binary-encounter-Bethe (BEB) theory on Hartree-Fock orbitals with an ωB97M-V threshold gives gaseous ZrF2(NH2) (name: amidodifluorozirconium) (remark: not checked against measurements; Hartree-Fock's electronic state may differ from DFT's) an electron collisional ionisation rate coefficient in a Maxwellian plasma with kT_e = 2 eV of 4.7e-16 m³/s, an electron collisional ionisation rate coefficient in a Maxwellian plasma with kT_e = 3 eV of 2.4e-15 m³/s, an electron collisional ionisation rate coefficient in a Maxwellian plasma with kT_e = 5 eV of 1.2e-14 m³/s and an electron collisional ionisation rate coefficient in a Maxwellian plasma with kT_e = 10 eV of 5.4e-14 m³/s.
TASK gives O-deficient site (V_O) with added N close to the a-Al2O3/a-InGaZnO4 interface (distance from interface 2 into the amorphous Al2O3: 5.1 Å) (remark: one site in one model; a metastable level in HSE06; includes a wider rearrangement of the stack; an unsure charge correction; the same calculation in HSE06 missed its lab check) an ε(+4/+3) − E_VBM, a-InGaZnO4 of 1.22 eV.
HSE06 on r2SCAN geometries gives a Ga atom (neighbours O at 1.83, 1.85 and 1.90 Å; nearest metal Ga at 3.15 Å; 1.72 Å from the defect) at an O vacancy (charge +1; the missing O was bonded to 3 Ga; nearest metals Ga at 1.7 Å, Ga at 1.8 Å, Ga at 2.3 Å, Ga at 2.7 Å and Ga at 3.4 Å) in amorphous In-Ga-O with In:Ga = 1:5 (remark: not checked against measurements; a learned potential made the glass; the structure isn't a minimum in HSE06; this method's Ga and In couplings were 30 to 70% too small in two measured radicals; the isotropic part lacks core polarization; this form is never the stable one in HSE06) a ⁶⁹Ga Fermi-contact hyperfine constant of 717 MHz, a ⁶⁹Ga principal HFCC (smallest in magnitude) of 676 MHz, an intermediate-magnitude ⁶⁹Ga A-tensor principal component of 678 MHz and a ⁶⁹Ga hyperfine coupling A_zz (largest-magnitude principal value) of 798 MHz.
HSE06 predicts that Hf0.5Zr0.5O2 (Pca2₁) doped with Ce at 25% of the cation sublattice (σ = 0, Hf12Zr12Ce8O64 SQS (one configuration), monodomain, direction 1 = longest axis, direction 3 = +P defined from the fluorite structure) (remark: not checked against measurements; the polar phase is strongly distorted) has a d31 of -2.5 pm/V, a d32 of -1.7 pm/V, a d15 of -2.8 pm/V and a d24 of 8.2 pm/V.
PBEsol ΔSCF on HSE06 geometries predicts that an Al atom (bonded to 4 O at 1.75 to 1.80 Å; 2.4 Å from the defect's centre; 4.2 Å into the amorphous Al2O3 from the interface) at an O vacancy (charge +2; 4.4 Å into the amorphous Al2O3 from the interface) in a stack of amorphous Al2O3 on amorphous SiO2 (remark: atoms' shifts narrowly missed their lab check; one small model of the interface; includes a wider rearrangement of the stack; the frozen core made Al's shifts 12% off in test molecules; not converged with the cell's size) has an Al 2p chemical shift relative to the same atom in the absence of the defect of 2.02 eV and an Al 2p chemical shift due to initial-state effects, relative to the same atom in the defect-free system of 2.17 eV.
PBEsol + dilute-defect thermodynamics gives an aluminum vacancy defect in AuAl (#11) (2e Al site with nearest neighbour Au at 2.61 Å (β = 92°)) (remark: not checked against measurements) an effective energy of formation of the defect at low temperature, stoichiometric crystal of 1.05 eV.
r2SCAN+rVV10 gives wurtzite AlN with Ca on 4.17% of the cation sites and Zr on 4.17% of the cation sites (stress-free, one quasi-random Al44Ca2Zr2N48 cell) a crystallographic density of 3.400 g cm⁻³, an effective polar optical phonon frequency in the plane normal to c of 647 cm⁻¹ and an effective IR-active phonon frequency for E ∥ c of 571 cm⁻¹.
r²SCAN gives the bcc-Mo Σ17(530)[001] STGB (solute: S) (solute in interstitial positions, 1.15 per nm² of boundary area) a shortest S–Mo interatomic distance of 2.27 angstrom, a q_Bader(S solute) of -1.33 e and a Δδ_n (normal expansion, relative to clean GB) of 0.13 angstrom.
CCSD(T)//ωB97X-D3(BJ) gives the gas-phase dissociative ionization e⁻ + n-C4H10 → nPr + CH3⁺ + 2 e⁻ (parent molecule: butane) a minimum energy thermochemically required for the reaction at 0 K of 13.56 eV.
r2SCAN+rVV10 on rev-vdW-DF2 geometries predicts that an ordered monolayer of the sulfonic acid C8H18O3S (R-SO3H → RSO3* + H*, R = octyl, H* on a surface anion) on bare α-Al2O3(0001) slab (remark: this kind of calculation missed its lab check) has a molecular areal density of lowest energy per molecule (candidates 2.56, 3.41 and 5.11) of 3.41 molecules/nm².
PBEsol on rescaled r2SCAN geometries predicts that chlorine at an interstitial site in TiSi2 (#70) (kick-out configuration with Cl on the Si site, in equilibrium with 1 bar HCl and 1 bar H2, provided no compound precipitates) (remark: not checked against measurements) has a log₁₀ solubility of Cl (Cl/host atomic ratio) at 100 °C of -65.4, a log₁₀ solubility of Cl (Cl/host atomic ratio) at 400 °C of -38.5 and a log₁₀ solubility of Cl (Cl/host atomic ratio) at 800 °C of -25.9.
LAK gives SrZn5 (#62) (r2SCAN-relaxed structure, b < c < a) a Sharvin conductance per unit area through the (001) plane of 0.370 ×10¹⁵ S/m², a Sharvin conductance per unit area through the (100) plane of 0.348 ×10¹⁵ S/m², a Sharvin conductance per unit area through the (010) plane of 0.377 ×10¹⁵ S/m², a Sharvin conductance per unit area through the (110) plane of 0.369 ×10¹⁵ S/m², a Sharvin conductance per unit area through the (101) plane of 0.373 ×10¹⁵ S/m² and a Sharvin conductance per unit area through the (011) plane of 0.379 ×10¹⁵ S/m².